Sn at the Σ13 (431) symmetric tilt grain boundary about [-111] in bcc Mo, solute coverage of one atom per 1.01 nm² by r²SCAN (remark: this method missed its lab check) -> minimum segregation energy over all sites, relative to a substitutional site in bulk Mo (negative if bound) -0.74 eV